Computed values

Formula & Space group & System & Method & Remark & Result \\
\hline
CdCu$_5$As$_2$S$_6$Se$_2$ & P1 & short dopant–dopant distance & PET-OMAD-S (machine-learned potential) & doubtful: the cells may differ in a second way, such as a distortion that only some of them made, so their differences needn't come from the stated change & interaction energy of the pair (negative for attraction) 0.120 eV \\
ordered ZrSe$_{1.5}$Te$_{0.5}$ & - & isolated sheet & MS-B86bl & - & electron affinity 4.91 eV \\